Calculated properties

1. ZnGeN2 in P3m1, keeping the ZnSiN2 lattice: r2SCAN calculated energy band gap 0.00 eV; vs experiment: unstrained ZnGeN2 (Pna21): band gap 3.2 eV
2. HgAlInTe2Se2 in C2: SevenNet-l3i5 (machine-learned potential) Voigt–Reuss–Hill shear modulus 13.36 GPa, VRH Young's modulus 34.08 GPa, polycrystalline Poisson's ratio ν (Hill average) 0.275, speed of sound (longitudinal, polycrystalline) 2.778 km s⁻¹, vt (polycrystal) 1.547 km s⁻¹, Debye characteristic temperature from elastic data 161.4 K